First-principles data

formula & symmetry & case & functional & result \\
\hline
CaIn2Ge2 & P-3m1, trigonal & (11-20) face, t_film = 8.9 Å & r2SCAN & average distance from each atom to its closest neighbor 2.780 Å; distance between the top and bottom atomic planes of the slab 7.147 Å; minimum nearest-neighbour distance 2.712 Å \\
CaRh6Ge3Sb & P-6m2, hexagonal & neutral Rh vacancy defect (VRh) (11-fold site), 33-atom host supercell & optB88-vdW & density of electronic states g(E) within roughly 0.4 eV on either side of the Fermi level 0.417 states/eV per atom \\